Simulation summary

According to HSE06 on r2SCAN geometries, an O atom (bonded to 2 Ga and 1 Zn at 1.82 to 1.94 Å) in InGaZnO4 in a low-density amorphous state at 5.53 g/cm³ (pristine, quenched model 1) (remark: such values missed their lab check; a learned potential made the glass) has a C_Q(¹⁷O) of 4.94 MHz.